Calculations on the zirconium carbide Zr₃C₂ in C2/m, #12 with r2SCAN yield a mean distance from the Zr site to its 4 nearest neighbours of 2.324 Å.